Formula & Space group & Theory & Band gap of the bands used, in HSE06 with spin-orbit coupling [eV] \\
\hline
KLaTe$_2$ & No. 166 & r2SCAN's bands fitted to HSE06's (with spin-orbit coupling) & 1.91 \\
CaFe2O4-type strontium yttrium oxide & - & r2SCAN's bands fitted to HSE06's (with spin-orbit coupling) & 5.31 \\